Formula; System; Method; Remark; E_a(from adsorbed state, 250 °C) in the Arrhenius rate law [eV]; log10 k_fwd (k_fwd in s⁻¹, adsorbed reactant) at 250 °C; log10 of the reverse rate constant in s⁻¹ at 250 °C; Base-10 logarithm of the reactive sticking coefficient, 250 °C
amorphous SiO2 with 4.1 OH/nm²; "reaction O-H* + Ti(NMe2)4 → O-Ti(NMe2)3* + HNMe2 (Ti(NMe2)4 = tetrakis(dimethylamido)titanium) at a full inhibitor layer of bis(dimethylamino)dimethylsilane (bound by SiMe2(NMe2)2 + H* → SiC4H12N* + C2H7N; 2.1 per nm²), 10 Pa gas pressure, 1.45 nm² cell"; transition-state theory on HSE06-D3(BJ)//r2SCAN+rVV10; "not checked against measurements; an unconfirmed saddle; one patch of a glass that a learned potential made; the slab has a lower form; with estimated vibrations"; 0.69; 4.6; 11.1; -7.9